Computed values

NaK3S2O8 [P-3m1], +1.2% biaxial strain parallel to (10-10) by PET-OMAD-S (machine-learned potential) → energy difference ΔE with respect to the unstrained lattice 0.856 meV per atom, average in-plane stress (σxx + σyy)/2 (tensile > 0) 0.756 GPa
SrBa2Si6 [P-3m1], +1.5% biaxial strain parallel to (10-10) by PET-OMAD-S (machine-learned potential) → energy difference ΔE with respect to the unstrained lattice 2.575 meV per atom, average in-plane stress (σxx + σyy)/2 (tensile > 0) 1.152 GPa
TiHfPb2O6 [Fm-3m], -1.2% axial strain in the [110] direction by r2SCAN meta-GGA → energy difference ΔE with respect to the unstrained lattice 1.268 meV per atom, σ_uniaxial (tensile > 0) -2.524 GPa
TiSnBa2O6 [Amm2], +3% strain along [010], no Poisson relaxation by rigid-ion Morse (force field) (remark: doubtful) → energy difference ΔE with respect to the unstrained lattice 10.25 meV per atom, σ_uniaxial (tensile > 0) 7.856 GPa